Calculated properties

Na9CaZr24N36 (P2) by r²SCAN -> bulk modulus 134 GPa
rhombohedral Al3Ga5O14Si (No. 146) by r²SCAN -> bulk modulus 182 GPa